Relaxed structures from a DFT study of Mg on Al's site at the P core of the 30° Shockley partial in AlP (F-43m)

They can include metastable forms and reference structures, such as a clean host or a free molecule. Learned potentials proposed many of the starting structures, and made any amorphous part.

The defect in the dipole's cell (Al287MgP288, charge +1), relaxed in r2SCAN:
576
Lattice="20.7067 -18.9869 0.9243 19.6401 18.9869 -0.847 0 0 15.4947" pbc="T T T"
P 12.066 9.088 -0.368
Al 14.319 9.863 -0.254
Al 27.741 9.876 -0.304
P 16.598 5.92 -0.201
P 23.318 5.915 -0.165
Al 18.836 6.701 -0.167
Al 25.54 6.71 -0.217
P 18.815 9.073 -0.185
P 25.518 9.073 -0.226
Al 21.051 9.859 -0.178
P 14.345 12.245 -0.236
Al 16.598 13.024 -0.161
Al 23.287 13.02 -0.175
P 21.156 2.753 -0.082
Al 16.652 3.548 -0.133
Al 23.375 3.548 -0.103
P 21.055 12.229 -0.149
P 16.659 15.401 -0.081
P 23.31 15.389 -0.106
Al 18.914 16.204 -0.055
Al 14.682 0.381 0.024
Al 21.277 0.385 0.042
P 12.56 -0.472 0.078
P 19.056 -0.401 0.055
P 16.961 -3.556 0.201
Al 19.186 -2.768 0.167
Al 25.944 -2.771 0.232
Al 12.563 -2.802 0.268
P 28.292 -6.705 0.373
P 30.557 -3.478 0.374
Al 10.363 -6.068 0.451
Al 30.537 -5.887 0.462
P 10.402 -3.753 0.457
P 8.103 -6.763 0.572
Al 5.889 -2.787 0.685
Al 32.832 -2.759 0.77
P 5.903 -0.406 0.798
Al 3.759 0.431 0.906
P 39.794 -0.406 1.006
P 33.033 -0.381 1.119
Al 37.581 0.399 1.058
P 4.082 2.784 1.15
Al 6.369 3.542 1.219
P 6.419 5.921 1.32
Al 33.343 3.642 1.401
P 33.358 5.991 1.448
P 10.994 2.841 1.548
Al 8.681 6.687 1.493
P 9.221 -0.613 1.623
P 31.107 2.936 1.597
P 13.224 5.94 1.642
Al 28.878 6.769 1.601
P 28.872 9.119 1.617
Al 10.94 9.888 1.551
Al 13.233 3.563 1.698
P 26.671 5.934 1.714
Al 15.464 6.713 1.722
P 15.452 9.088 1.695
Al 17.695 9.865 1.749
Al 24.398 9.856 1.719
P 24.393 12.22 1.746
P 17.791 2.756 1.826
P 24.504 2.757 1.839
Al 20.02 3.542 1.842
Al 26.709 3.57 1.776
P 19.962 5.912 1.778
Al 22.192 6.7 1.771
P 22.168 9.068 1.756
P 17.711 12.239 1.778
Al 19.953 13.027 1.797
P 29.05 -0.409 1.949
P 20.003 15.401 1.875
Al 22.244 16.205 1.856
P 15.715 -0.398 2.038
P 22.427 -0.409 1.982
Al 17.931 0.389 1.991
Al 24.638 0.392 1.96
Al 31.109 0.65 1.973
P 18.091 -16.217 2.11
Al 20.332 -15.415 2.077
P 20.329 -3.56 2.11
Al 15.841 -2.763 2.141
Al 22.558 -2.776 2.116
Mg 11.413 0.439 2.067
P 20.393 -13.044 2.159
Al 22.638 -12.256 2.169
Al 15.952 -12.226 2.217
P 15.947 -9.866 2.247
P 22.657 -9.882 2.2
Al 18.179 -9.08 2.203
Al 24.903 -9.1 2.244
P 18.154 -6.714 2.191
P 24.895 -6.722 2.22
Al 20.386 -5.929 2.174
P 13.629 -3.57 2.242
P 27.101 -3.556 2.204
Al 13.677 -5.932 2.272
Al 27.137 -5.935 2.288
Al 9.217 -2.882 2.299
Al 29.343 -2.763 2.255
P 29.405 -9.905 2.38
Al 11.47 -9.099 2.376
P 11.457 -6.746 2.411
P 31.667 -6.701 2.427
Al 6.979 -5.983 2.52
Al 33.929 -5.951 2.618
P 6.994 -3.629 2.572
Al 7.246 0.37 2.598
P 33.983 -3.569 2.694
Al 36.257 -2.792 2.787
P 2.739 -0.406 2.859
Al 0.533 0.403 2.908
P 36.462 -0.419 2.978
Al 34.274 0.398 3.044
P 7.539 2.706 3.136
P 34.406 2.772 3.3
Al 9.825 3.478 3.442
Al 32.245 6.761 3.406
Al 29.996 3.703 3.549
P 9.807 5.877 3.469
P 29.997 6.037 3.532
P 12.064 9.081 3.51
Al 12.059 6.687 3.556
P 25.525 9.083 3.647
Al 14.315 9.862 3.622
Al 27.75 9.886 3.568
P 14.338 12.246 3.642
P 14.386 2.74 3.678
P 27.836 2.775 3.708
Al 16.631 3.531 3.739
P 16.59 5.908 3.673
P 23.324 5.918 3.707
Al 18.829 6.696 3.708
Al 25.545 6.719 3.655
P 18.815 9.07 3.688
Al 21.052 9.861 3.696
P 21.066 12.235 3.725
Al 16.591 13.022 3.717
Al 23.302 13.03 3.697
P 21.161 2.754 3.788
Al 23.378 3.551 3.769
P 16.645 15.399 3.801
P 23.357 15.406 3.767
Al 18.898 16.199 3.822
P 19.093 -0.405 3.92
P 25.739 -0.412 3.928
Al 21.304 0.388 3.908
Al 27.929 0.404 3.877
P 21.429 -16.212 4.008
Al 23.683 -15.416 4.02
Al 19.201 -2.771 4.04
Al 14.532 0.37 3.967
Al 16.998 -15.41 4.063
P 17.045 -13.04 4.139
P 23.751 -13.043 4.109
Al 19.283 -12.247 4.104
P 19.292 -9.876 4.136
Al 21.532 -9.091 4.134
P 21.514 -6.719 4.118
Al 17.033 -5.929 4.13
Al 23.753 -5.939 4.143
P 16.98 -3.564 4.071
P 23.7 -3.567 4.073
Al 25.934 -2.778 4.11
Al 26.006 -12.264 4.172
P 26.033 -9.882 4.192
Al 14.832 -9.085 4.195
P 14.809 -6.727 4.192
P 28.294 -6.703 4.247
P 30.568 -3.48 4.245
Al 12.512 -2.793 4.198
P 12.341 -0.474 4.185
P 12.604 -9.88 4.282
Al 28.283 -9.096 4.295
Al 10.307 -5.909 4.331
Al 30.541 -5.89 4.335
P 10.26 -3.516 4.34
P 8.097 -6.742 4.445
Al 5.963 -2.794 4.547
Al 32.855 -2.78 4.628
P 6.222 -0.418 4.633
Al 3.965 0.392 4.758
P 39.743 -0.411 4.895
P 33.144 -0.418 4.973
Al 37.541 0.402 4.952
Al 31.085 0.651 4.96
P 4.118 2.763 5.016
Al 6.389 3.533 5.065
P 6.426 5.914 5.184
Al 33.356 3.641 5.259
P 33.361 5.99 5.324
P 31.128 2.92 5.449
Al 8.68 6.691 5.366
Al 10.94 9.889 5.424
P 10.98 2.667 5.488
P 13.198 5.892 5.519
Al 28.875 6.773 5.488
P 28.87 9.122 5.494
Al 13.235 3.506 5.59
Al 26.704 3.573 5.636
P 26.668 5.936 5.587
Al 15.447 6.687 5.594
Al 22.195 6.702 5.643
P 15.443 9.067 5.567
P 22.169 9.07 5.629
Al 17.689 9.854 5.621
Al 24.399 9.857 5.592
P 17.71 12.23 5.649
P 24.394 12.222 5.624
P 17.797 2.757 5.693
P 24.5 2.758 5.712
Al 20.025 3.545 5.712
P 19.965 5.914 5.65
Al 19.952 13.023 5.667
P 20.007 15.398 5.74
Al 22.247 16.208 5.716
P 29.153 -0.373 5.807
Al 17.968 0.391 5.84
P 15.768 -0.41 5.862
P 22.416 -0.41 5.869
Al 24.624 0.392 5.851
P 18.081 -16.215 5.987
Al 20.324 -15.413 5.953
P 20.389 -13.042 6.033
Al 22.633 -12.249 6.043
P 20.328 -3.562 5.99
Al 15.857 -2.776 6.002
Al 22.557 -2.777 5.993
Al 15.954 -12.226 6.091
P 15.947 -9.865 6.126
P 22.657 -9.876 6.073
Al 18.18 -9.081 6.079
Al 24.903 -9.095 6.119
P 18.153 -6.714 6.07
P 24.899 -6.716 6.093
Al 13.69 -5.965 6.141
Al 20.386 -5.93 6.051
P 13.654 -3.613 6.097
P 27.115 -3.544 6.075
Al 29.359 -2.738 6.119
Al 11.275 0.357 6.105
Al 11.47 -9.106 6.218
P 11.459 -6.754 6.216
Al 27.143 -5.927 6.162
P 29.405 -9.903 6.255
P 31.666 -6.7 6.303
Al 6.982 -5.986 6.404
Al 9.209 -2.892 6.403
Al 33.925 -5.945 6.497
P 6.982 -3.629 6.482
P 33.971 -3.559 6.584
Al 36.245 -2.783 6.669
P 2.768 -0.4 6.662
Al 0.555 0.403 6.738
Al 7.13 0.41 6.704
P 36.406 -0.406 6.877
Al 34.208 0.44 6.962
P 7.504 2.749 7.031
P 9.219 -0.585 7.095
P 34.395 2.796 7.182
Al 9.807 3.469 7.349
P 9.808 5.865 7.332
Al 32.239 6.77 7.279
Al 29.993 3.646 7.407
P 30.006 5.996 7.401
Al 12.058 6.683 7.431
P 12.064 9.076 7.382
Al 27.742 9.876 7.444
P 16.596 5.918 7.546
Al 25.541 6.712 7.531
P 25.519 9.075 7.522
Al 14.316 9.857 7.493
P 14.343 12.24 7.512
P 14.426 2.751 7.56
P 27.822 2.788 7.576
Al 16.66 3.548 7.612
Al 23.376 3.55 7.643
P 23.319 5.916 7.582
Al 18.835 6.7 7.58
P 18.814 9.072 7.562
Al 21.051 9.858 7.569
P 21.056 12.229 7.599
Al 16.596 13.021 7.586
Al 23.289 13.019 7.572
P 23.311 15.389 7.642
Al 27.985 0.437 7.713
P 21.157 2.753 7.663
P 16.658 15.399 7.666
Al 18.913 16.202 7.692
P 19.069 -0.403 7.808
P 25.787 -0.401 7.787
Al 14.702 0.395 7.798
Al 21.286 0.386 7.791
P 21.438 -16.213 7.873
Al 16.995 -15.408 7.941
Al 23.693 -15.419 7.879
P 23.71 -3.562 7.945
Al 19.195 -2.77 7.917
P 12.544 -0.45 7.93
P 17.046 -13.04 8.014
P 23.753 -13.046 7.973
Al 26.008 -12.273 8.039
Al 19.283 -12.247 7.979
P 19.296 -9.877 8.01
Al 21.534 -9.09 8.008
P 21.519 -6.718 7.992
Al 17.028 -5.928 8.008
Al 23.758 -5.935 8.016
P 16.971 -3.561 7.952
Al 12.567 -2.823 8.038
Al 25.944 -2.77 7.978
P 26.033 -9.889 8.064
Al 14.825 -9.088 8.075
P 14.801 -6.728 8.079
P 28.291 -6.705 8.122
P 30.556 -3.479 8.122
P 12.586 -9.859 8.157
Al 28.281 -9.099 8.169
Al 10.365 -6.074 8.198
Al 30.536 -5.888 8.21
P 10.401 -3.753 8.207
P 8.104 -6.76 8.319
Al 5.89 -2.794 8.427
Al 32.832 -2.759 8.518
P 5.934 -0.412 8.555
Al 3.778 0.425 8.658
P 39.794 -0.407 8.753
Al 37.581 0.398 8.805
P 33.031 -0.382 8.866
P 4.087 2.781 8.898
Al 6.369 3.545 8.963
Al 33.343 3.641 9.149
P 6.418 5.921 9.066
P 33.358 5.989 9.195
Al 8.682 6.677 9.24
P 11.024 2.711 9.347
P 31.106 2.936 9.344
Al 28.879 6.77 9.349
Al 10.94 9.884 9.297
P 9.254 -0.595 9.37
P 13.211 5.912 9.392
P 15.446 9.076 9.443
P 28.873 9.121 9.364
Al 13.266 3.535 9.464
Al 26.71 3.571 9.523
P 19.964 5.914 9.526
P 26.671 5.935 9.461
Al 15.458 6.698 9.47
Al 22.194 6.703 9.519
P 22.17 9.071 9.503
Al 17.691 9.859 9.496
Al 24.401 9.861 9.467
P 17.708 12.235 9.525
P 24.398 12.227 9.494
Al 19.951 13.025 9.545
P 17.796 2.757 9.574
P 24.506 2.758 9.585
Al 20.026 3.545 9.589
P 20.002 15.399 9.622
Al 22.243 16.204 9.604
P 22.435 -0.409 9.73
P 29.049 -0.409 9.696
Al 17.949 0.392 9.741
Al 24.644 0.393 9.708
Al 31.108 0.65 9.721
Al 20.332 -15.416 9.823
P 15.733 -0.401 9.789
Al 11.36 0.383 9.757
P 18.091 -16.217 9.857
P 20.392 -13.045 9.906
Al 22.636 -12.256 9.915
P 22.655 -9.882 9.947
P 18.159 -6.718 9.939
Al 20.39 -5.931 9.922
P 20.335 -3.562 9.859
Al 15.856 -2.769 9.89
Al 22.563 -2.776 9.864
Al 15.953 -12.231 9.965
P 15.95 -9.873 9.996
Al 18.182 -9.083 9.951
Al 24.9 -9.099 9.99
P 24.893 -6.721 9.966
Al 13.682 -5.943 10.024
Al 27.135 -5.932 10.034
P 13.641 -3.576 9.997
P 27.1 -3.553 9.951
Al 29.343 -2.762 10.002
P 29.405 -9.914 10.126
Al 11.472 -9.1 10.124
Al 9.232 -2.898 10.059
P 11.458 -6.745 10.16
P 31.666 -6.705 10.173
Al 6.986 -5.976 10.268
P 7.001 -3.614 10.318
Al 33.927 -5.954 10.364
P 33.982 -3.571 10.441
Al 7.242 0.393 10.37
Al 36.256 -2.794 10.534
P 2.741 -0.406 10.603
P 36.461 -0.42 10.724
Al 0.533 0.403 10.653
Al 34.273 0.398 10.791
P 7.541 2.717 10.886
P 34.406 2.772 11.047
Al 9.83 3.455 11.227
P 9.814 5.856 11.204
Al 32.245 6.76 11.153
Al 29.996 3.703 11.296
P 29.997 6.037 11.28
Al 12.061 6.682 11.309
P 12.064 9.076 11.256
Al 27.752 9.889 11.316
P 14.403 2.749 11.442
P 16.591 5.911 11.422
Al 25.547 6.721 11.402
P 18.815 9.072 11.436
P 25.527 9.085 11.394
Al 14.315 9.859 11.37
Al 21.053 9.862 11.443
P 14.338 12.243 11.389
Al 23.303 13.032 11.445
P 21.164 2.756 11.536
P 27.836 2.775 11.455
Al 16.648 3.537 11.493
Al 23.38 3.552 11.516
P 23.325 5.92 11.454
Al 18.832 6.698 11.455
P 21.067 12.236 11.472
Al 16.59 13.02 11.464
P 16.644 15.397 11.548
P 23.358 15.408 11.514
Al 27.93 0.404 11.626
Al 18.897 16.198 11.569
P 19.106 -0.406 11.666
P 25.74 -0.411 11.677
Al 14.535 0.386 11.69
Al 21.314 0.39 11.656
P 21.429 -16.212 11.755
Al 16.998 -15.411 11.81
Al 23.682 -15.416 11.766
P 16.988 -3.567 11.82
P 23.702 -3.567 11.822
Al 19.207 -2.773 11.787
P 12.274 -0.404 11.809
P 17.046 -13.042 11.888
P 23.749 -13.043 11.854
Al 26.001 -12.261 11.918
Al 19.283 -12.248 11.852
P 19.293 -9.877 11.885
P 26.031 -9.88 11.937
Al 14.835 -9.092 11.943
Al 21.532 -9.091 11.882
P 14.816 -6.735 11.938
P 21.515 -6.719 11.867
Al 17.038 -5.932 11.877
Al 23.754 -5.939 11.891
Al 12.497 -2.769 11.916
Al 25.935 -2.777 11.859
P 12.605 -9.881 12.029
Al 28.28 -9.092 12.035
P 28.293 -6.7 11.991
P 30.568 -3.479 11.992
Al 10.311 -5.91 12.082
Al 30.54 -5.889 12.081
P 10.26 -3.51 12.098
P 8.098 -6.736 12.194
Al 5.962 -2.788 12.3
Al 32.854 -2.78 12.375
P 6.218 -0.413 12.385
Al 3.958 0.395 12.505
P 39.74 -0.411 12.638
P 33.144 -0.418 12.721
Al 37.538 0.402 12.697
Al 31.085 0.651 12.707
P 4.115 2.765 12.762
Al 6.383 3.538 12.824
P 6.424 5.92 12.926
Al 33.356 3.641 13.007
P 33.362 5.99 13.072
Al 8.678 6.703 13.096
P 10.976 2.683 13.249
P 31.129 2.92 13.197
Al 28.875 6.773 13.235
P 28.87 9.123 13.241
Al 10.941 9.892 13.169
P 13.2 5.896 13.27
P 26.668 5.937 13.334
Al 15.449 6.689 13.345
P 15.443 9.069 13.315
Al 24.399 9.857 13.34
P 17.802 2.759 13.445
Al 13.236 3.511 13.354
Al 26.704 3.573 13.383
P 19.966 5.915 13.397
Al 22.196 6.702 13.39
P 22.17 9.07 13.376
Al 17.689 9.854 13.369
P 17.71 12.231 13.396
P 24.393 12.221 13.372
Al 19.952 13.024 13.415
P 24.501 2.758 13.461
Al 20.029 3.546 13.461
P 20.006 15.398 13.487
Al 22.246 16.209 13.464
P 15.764 -0.407 13.581
P 22.417 -0.41 13.619
P 29.154 -0.372 13.555
Al 17.966 0.392 13.573
Al 24.625 0.392 13.6
P 18.081 -16.215 13.734
Al 20.323 -15.412 13.7
P 20.329 -3.561 13.74
Al 15.851 -2.773 13.741
Al 22.558 -2.777 13.742
P 20.389 -13.042 13.781
Al 15.954 -12.226 13.84
Al 22.633 -12.248 13.791
P 22.657 -9.875 13.821
Al 18.18 -9.08 13.828
P 18.154 -6.714 13.82
P 24.899 -6.716 13.841
Al 20.387 -5.93 13.8
P 13.644 -3.6 13.814
P 27.116 -3.544 13.822
Al 11.241 0.366 13.844
P 15.947 -9.866 13.876
Al 24.903 -9.094 13.866
Al 13.687 -5.954 13.872
Al 27.143 -5.927 13.909
Al 29.36 -2.737 13.867
P 29.404 -9.895 13.989
Al 11.47 -9.105 13.965
P 11.46 -6.754 13.964
P 31.666 -6.697 14.048
Al 6.98 -5.985 14.154
Al 33.925 -5.944 14.244
P 6.977 -3.629 14.232
Al 9.199 -2.881 14.164
P 33.971 -3.558 14.33
Al 36.245 -2.783 14.416
P 2.755 -0.399 14.403
Al 0.547 0.404 14.482
Al 7.124 0.415 14.46
P 36.407 -0.405 14.624
Al 34.208 0.44 14.709
P 9.199 -0.587 14.849
P 7.503 2.76 14.777
P 34.396 2.797 14.929
Al 32.239 6.771 15.026
Al 9.8 3.528 15.099
P 9.797 5.913 15.058
P 30.006 5.997 15.148
Al 29.993 3.646 15.154
Al 12.057 6.697 15.18
P 14.424 2.75 15.311
P 27.822 2.788 15.324
P 25.786 -0.402 15.536
Al 27.985 0.436 15.461
P 21.436 -16.212 15.62
Al 23.69 -15.416 15.628
Al 16.995 -15.407 15.689
P 23.754 -13.043 15.72
Al 19.284 -12.246 15.727
P 21.519 -6.718 15.741
P 23.709 -3.562 15.694
P 17.046 -13.039 15.763
Al 26.01 -12.272 15.788
P 19.296 -9.877 15.759
P 26.035 -9.888 15.811
Al 14.822 -9.079 15.819
Al 21.535 -9.089 15.757
P 14.794 -6.717 15.818
Al 17.022 -5.923 15.753
Al 23.758 -5.935 15.764
P 12.585 -9.857 15.904
Al 28.283 -9.099 15.913
